DFT results

At the ωB97X-D3(BJ) level, gaseous As(NEt2)2(OH)⁺ (doublet, cation of: bis(diethylamino)(hydroxy)arsine) shows a Hirshfeld partial charge on arsenic of 0.47 e, a least positive Hirshfeld charge on one diethylamido ligand of 0.11 e, a most positive Hirshfeld charge on one diethylamido ligand of 0.49 e, a q_Hirshfeld(OH) of -0.06 e, an As Hirshfeld spin population of 0.02 and a lowest Hirshfeld spin population on one diethylamido ligand of 0.05.